Computed values

compound, space group, case, method, electron affinity [eV]
AuUCsSe3, Cmcm, "(110) face, 4.0 Å thin film", DFT (r2SCAN), 3.22